Simulation summary

When the P–Tc pair (neutral atoms, isolated) (lowest-energy state found, classical scattering from the repulsive branch, as a function of c.m. collision energy) is calculated with scalar-relativistic r²SCAN (remark: not checked against measurements), the diffusion cross section at 100 eV is 3.69 Å², the diffusion cross section at 300 eV is 2.30 Å², the diffusion cross section at 1000 eV is 1.15 Å² and the diffusion cross section at 3000 eV is 0.554 Å².
When RuCl₄ (g) + 4 Al(CH₃)₃ (g) = Ru (s) + 4 Al(CH₃)₂Cl (g) + 4 CH₃ (g) is calculated with ωB97M(2) with measured sublimation enthalpies (remark: the same calculation in ωB97M-V missed its lab check), the reaction enthalpy ΔH at T = 298 K is -0.47 eV.
When slip by 1/6[11-2] on (111) in InP in F-43m (in the glide set, with 10×10²⁰ free holes per cm³) is calculated with HSE06 on r²SCAN geometries (remark: not checked against measurements), the unstable SFE with out-of-plane relaxation only is 891 mJ/m² and the generalized stacking fault energy (GSFE) at the end of the slip path, relaxed only normal to the fault plane is 15.0 mJ/m².
When the reaction TaNF2* → TaF2* + N* on N-terminated ε-TaN(10-11) is calculated with optB88-vdW//rev-vdW-DF2 (remark: this method puts whole depositions too far uphill), the reaction energy E_rxn, non-interacting separate adsorbates is 0.95 eV.